{"formula": "PtKRbP2", "sg": "Cmcm", "xc": "r2SCAN+rVV10", "m_e* [m0]": 1.10}
{"formula": "Gd2CuSe4O12", "sg": "P21/c", "xc": "r²SCAN", "m_h* (3° from c) [m0]": 4.2, "m_h* along b [m0]": 5.1}
{"formula": "In4Ni4Sr3", "sg": "I-43m", "xc": "r²SCAN", "shear modulus [GPa]": 29.7, "elastic modulus (E) [GPa]": 77.3, "Poisson ratio (ν)": 0.30, "density [g/cm3]": 6.41, "inverse volume compressibility [GPa]": 65.5, "A^U": 0.18}
{"formula": "Rh3NiNa3O8", "sg": "R-3m", "xc": "r2SCAN+U", "spin polarisation at the Fermi level [%]": 100}
{"formula": "SrLa2Pd4Ge4", "sg": "Immm", "xc": "r²SCAN", "Sr-site V_zz [×10²¹ V/m²]": -1.26, "η_Q(Sr)": 0.65, "size of the Sr NMR quadrupolar coupling C_Q [MHz]": 9.30, "highest Sr NQR frequency [MHz]": 1.50, "La-site V_zz [×10²¹ V/m²]": 4.35, "η_Q(La)": 0.70}
{"formula": "Ru2NbAl", "sg": "Fm-3m", "xc": "HSE06+SOC", "m_e* [m0]": 0.19}
{"formula": "InPuCl4", "sg": "C2/c", "xc": "r2SCAN+rVV10", "electron effective mass along b [m0]": 5.8, "effective electron mass at 2° to the c direction [m0]": 7.1, "effective electron mass at 2° to the a* axis [m0]": 36}
{"formula": "SnFe4Ti", "sg": "F-43m", "xc": "r²SCAN", "average Ti Bader charge [e]": 1.27, "average Fe Bader charge [e]": -0.29, "average Sn Bader charge [e]": -0.11}
{"formula": "BiY3S6", "sg": "R-3", "xc": "r2SCAN+rVV10", "Y-site V_zz [×10²¹ V/m²]": -5.11, "η_Q(Y)": 0.56}
{"formula": "C13H12S2", "sg": "P21212", "xc": "r2SCAN+SOC", "valence-band spin splitting [meV]": 7, "valence-band spin-splitting constant [eV Å]": 0.08, "spin splitting Δ_CB [meV]": 0.00}
{"formula": "PbS2", "sg": "Pnnm", "xc": "r2SCAN shifted to the HSE06 gap+SOC", "long-wavelength refractive index": 3.12, "high-frequency dielectric constant": 9.71, "refractive index n (λ = 589 nm)": 3.05, "double refraction at long wavelengths": 0.719, "optical birefringence at 589 nm": 0.689, "photon energy hν at the 1 per micron onset of direct absorption [eV]": 1.21}
{"formula": "ZnTi4C3", "sg": "P63/mmc", "xc": "r²SCAN", "remark": "metallic, and in good metals electrons carry most of the heat", "K/μ": 1.46, "longitudinal elastic wave velocity (v_l) [km s⁻¹]": 8.02, "transverse sound velocity [km s⁻¹]": 4.80, "average elastic wave velocity v_m [km s⁻¹]": 5.31, "T_Debye [K]": 691, "κ_L,min [W/(m·K)]": 1.9}